the orthorhombic W26C27 (021) surface (Amm2) was studied in r²SCAN, where its surface formation energy equals 3.7 J m-2. KTlMgSnO4 (R3c) was studied in r²SCAN, where its theoretical density equals 5.30 g/cm3, its energy relative to competing phases equals 107 meV per atom and its E_coh equals 4.21 eV per atom. Within r²SCAN, Mo3Sn (P4/nmm) is found to have a V/N of 18 Å^3/atom. Rh5In4Al (Cmmm) was studied in r2SCAN+rVV10, where its V/N equals 16 Å^3/atom. tetragonal ScV2N (P4/nmm) was studied in r²SCAN, where its E_f equals -1.1 eV per atom. cubic Ti16Ru15Sb (Fm-3m) was studied in r2SCAN, harmonic, where its minimum optical phonon frequency at q = 0 (r2SCAN, imaginary given as negative) equals 109 1/cm, its highest Γ-point phonon frequency without LO-TO splitting (r2SCAN) equals 378 1/cm, its softest cell-doubling zone-boundary phonon in r2SCAN (imaginary frequencies given as negative) equals 81 1/cm, its wavenumber of the largest imaginary mode at the r²SCAN level (written as negative, 0 if absent) equals 0 1/cm, its maximum phonon wavenumber at the r2SCAN level equals 378 1/cm and its r²SCAN mean phonon frequency equals 211 1/cm. Within HSE06, monoclinic Ac2FeGaO6 (C2/m) is found to have a theoretical minimum direct band gap of 3.32 eV, a theoretical density of 9.02 g/cm3 and an energy relative to competing phases of 7 meV per atom. rhombohedral MgNi7Si4O16 (R-3m) (ion: O, by: vacancy, directions: 3) was studied in a learned potential (on structures that it relaxed and DFT didn't), where its ML-potential V_O diffusion barrier E_mig for transport in all three directions equals 1.99 eV.